crystal  space group  method  result
C₆H₈ClN₃O₂  P2₁/c  HSE06  calculated minimum direct band gap 3.38 eV; calculated SOC-corrected band gap 3.36 eV
Cs₄ZnSb₂  R3̄m  HSE06  calculated minimum direct band gap 1.77 eV; calculated SOC-corrected band gap 1.51 eV; calculated lowest direct energy gap with spin–orbit effects 1.60 eV
Ag₂NiI₄  Fmm2  HSE06  calculated minimum direct band gap 2.04 eV; calculated SOC-corrected band gap 1.78 eV
C₁₂H₁₈S₆  R3̄  HSE06  calculated minimum direct band gap 4.48 eV; calculated SOC-corrected band gap 4.48 eV
LiBaAsF₆  P312  r²SCAN  calculated minimum direct band gap 4.95 eV
Rb2KNbOF5  I4mm  HSE06  calculated minimum direct band gap 2.99 eV
C₁₄H₁₅BrO₃  P2₁  HSE06  calculated minimum direct band gap 4.17 eV; calculated SOC-corrected band gap 4.17 eV
C₁₄H₂₀Cl₄N₂O₄U  P1̄  r2SCAN+rVV10  calculated minimum direct band gap 2.29 eV; calculated SOC-corrected band gap 2.11 eV
K₂Pb₂TeS₂  C2/m  HSE06  calculated minimum direct band gap 1.46 eV; calculated SOC-corrected band gap 1.01 eV; calculated lowest direct energy gap with spin–orbit effects 1.01 eV
CdInAlTeSe3  P1  r2SCAN+rVV10  calculated minimum direct band gap 1.72 eV; calculated SOC-corrected band gap 1.62 eV
C8H8Br2  P21/c  HSE06  calculated minimum direct band gap 4.60 eV; calculated SOC-corrected band gap 4.56 eV
ordered MgSnAs₀.₅P₁.₅  C2  GW (G₀W₀@r2SCAN)  calculated minimum direct band gap 2.11 eV; QP weight at the VBM 0.75; QP weight at the CBM 0.78; calculated SOC-corrected band gap 2.09 eV; calculated lowest direct energy gap with spin–orbit effects 2.09 eV
KLi₃PbO₄  P1̄  HSE06  calculated minimum direct band gap 3.09 eV; calculated SOC-corrected band gap 3.01 eV; calculated lowest direct energy gap with spin–orbit effects 3.10 eV
ScWReO₈  P3m1  HSE06  calculated minimum direct band gap 4.71 eV; calculated SOC-corrected band gap 4.65 eV; calculated lowest direct energy gap with spin–orbit effects 4.65 eV
NaCr2CmO8  I-4m2  r²SCAN  calculated minimum direct band gap 2.03 eV
CsRb₂PtO₄  Immm  HSE06  calculated minimum direct band gap 2.22 eV